Calculated properties

| formula | symmetry | functional | result |
|---|---|---|---|
| Cd₂F₆Pb | C2/m | r²SCAN+SOC | valence-band spin splitting 0.00 meV; linear-in-k valence-band spin-splitting parameter 0.00 eV Å; conduction band spin-splitting energy 0.00 meV; linear spin-splitting coefficient of the conduction band 0.00 eV Å |
| CeVO4Cl | C2/m | r²SCAN+SOC | valence-band spin splitting 0.00 meV; linear-in-k valence-band spin-splitting parameter 0.00 eV Å; conduction band spin-splitting energy 0.00 meV; linear spin-splitting coefficient of the conduction band 0.00 eV Å |
| Ag₆Cl₅F | C2/m | r²SCAN+SOC | valence-band spin splitting 0.00 meV; linear-in-k valence-band spin-splitting parameter 0.00 eV Å; conduction band spin-splitting energy 0.00 meV; linear spin-splitting coefficient of the conduction band 0.00 eV Å |
| Be₃Fr₂S₄ | Ibam | r²SCAN+SOC | valence-band spin splitting 0.00 meV; linear-in-k valence-band spin-splitting parameter 0.00 eV Å; conduction band spin-splitting energy 0.00 meV; linear spin-splitting coefficient of the conduction band 0.00 eV Å |
| TaO2F | Cc | r²SCAN+SOC | valence-band spin splitting 8 meV; CB split-off energy 0.46 eV; conduction band spin-splitting energy 6 meV; linear spin-splitting coefficient of the conduction band 0.20 eV Å |
| AsNaSe₃ | P2₁ | r²SCAN+SOC | valence-band spin splitting 40 meV; conduction band spin-splitting energy 0.00 meV; linear spin-splitting coefficient of the conduction band 0.12 eV Å |
| Mg₂O₃Zn | P3̄m1 | r²SCAN+SOC | valence-band spin splitting 0.00 meV; linear-in-k valence-band spin-splitting parameter 0.00 eV Å; conduction band spin-splitting energy 0.00 meV; linear spin-splitting coefficient of the conduction band 0.00 eV Å |
| ORbZn | Immm | r²SCAN+SOC | valence-band spin splitting 0.00 meV; linear-in-k valence-band spin-splitting parameter 0.00 eV Å; conduction band spin-splitting energy 0.00 meV; linear spin-splitting coefficient of the conduction band 0.00 eV Å |